r2SCAN meta-GGA gives a (110) slab of ScZrRuCo intermetallic in #99 (9.0 Å thick film) (remark: doubtful) a workfunction of 4.14 eV.